Simulation summary

AgNi₂Ga (space group P4/mmm, no. 123)
functional: PBEsol
remark: without LO-TO splitting
ω_max(Γ): 257 1/cm

WVSi₂C₄ (space group P3m1, no. 156)
functional: r2SCAN
lowest zone-center optical phonon frequency (negative if imaginary): 93.50 1/cm

Sc₂NS (space group R3m, no. 160)
functional: PBEsol
Debye temperature from elastic wave velocities: 696.2 K

HfNbV₂C₄ (space group Pmm2, no. 25)
functional: PBEsol
B0: 294 GPa